Simulation summary

Crystal, Space group, Theory, Theoretical electronic band gap [eV], lab value
orthorhombic SrFe2OS2, Pmmn, r²SCAN, 0.5, -
monoclinic Ta3NbV4O20, Pm, DD-r2SCANH with spin-orbit coupling, 4.3, -
orthorhombic SrMnS2, Pnma, r2SCAN+rVV10, 2.3, -
SrZr(BO3)2, R-3, HSE06, 6.5, -
monoclinic InSb2Se, C2/m, HSE06, 0.2, -
AgScS2, R3m, r²SCAN, 1.6, -
rhombohedral SrSn3S4, R-3m, HSE06, 0.6, -
BiMg2O2(PO4), Cmcm, HSE06, 5.1, -
MgZrO3, R-3, r2SCANh, 6.0, -
orthorhombic Au2GeO3, P2_12_12_1, HSE06, 2.1, -
rhombohedral Ba4SnO6, R-3c, G0W0 with spin-orbit coupling, 4.5, -
rhombohedral CdCN2, R-3m, HSE06, 3.6, -
orthorhombic Cs2AgTaTe4, Fddd, HSE06, 2.2, -
tungstenite (WS2), P6_3/mmc, DD-r2SCANH with spin-orbit coupling, 1.5, "band gap = 1.3 eV (2H, indirect)"
Ba2ZnAs2, Ibam, G0W0 with spin-orbit coupling, 1.3, -
Cu2HgSiS4, Pmn21, DD-RSH-CAM with spin-orbit coupling, 2.2, -
elpasolite Rb2KGaF6, Fm-3m, HSE06, 8.5, -
orthorhombic Rb2SiAs2, Ibam, DD-RSH-CAM with spin-orbit coupling, 2.2, -
tetragonal CsCd4P3, P4/mmm, HSE06, 1.2, -
tetragonal ordered Ni3Ge0.5Si0.5, P4/mmm, r²SCAN, 0.0, -
cubic Laves phase NbBe2, -, r2SCAN+rVV10, 0.0, "band gap = 0 eV (cubic, a metal, no gap)"
monoclinic Li3LuCl6, C2, r²SCAN, 5.9, -
orthorhombic K2As2P, Fmmm, DD-RSH-CAM with spin-orbit coupling, 1.4, -
rhombohedral Y6TeO12, R-3, G0W0 with spin-orbit coupling, 5.5, -